Computed values

Formula, Space group, System, Functional, Calculated smallest direct gap [eV], Energy relative to the unstrained cell [meV/atom], "Uniaxial stress, positive in tension [GPa]"
Br3INb2O2, "P1, triclinic", +1% strain applied along the [010] axis, HSE06+D3(BJ), 1.957, 0.752, 1.055